Q: What does rVV10 give for a Sb substitutional on Se in ReTa3S6Se2 [Cm, #8] (1 in 4)?
A: The electronic DOS in a window of about ±0.4 eV centered on the Fermi energy is 0.356 states/eV per atom.